{"formula": "a-InGaZnO4 (cooling rate 3 K/ps)", "case": "O atom (neighbours Ga at 1.79 Å (which has 3 O), In at 2.08 Å (6 O), Zn at 2.30 Å (5 O); 3.08 Å from the defect) at an O vacancy (charge +1; the missing O was bonded to 2 In, 1 Ga and 1 Zn; nearest metals Ga at 1.6 Å, Zn at 2.0 Å, In at 2.1 Å, In at 2.5 Å and Zn at 3.3 Å)", "xc": "DFT (r2SCAN)", "remark": "not checked against measurements; a learned potential made the glass; this form is never the stable one in HSE06", "isotropic ¹⁷O hyperfine coupling [MHz]": -10.6, "principal ¹⁷O hyperfine value (smallest in size) [MHz]": 3.4, "principal ¹⁷O hyperfine value (middle in size) [MHz]": 4.0, "principal ¹⁷O hyperfine value (largest in size) [MHz]": -39.3}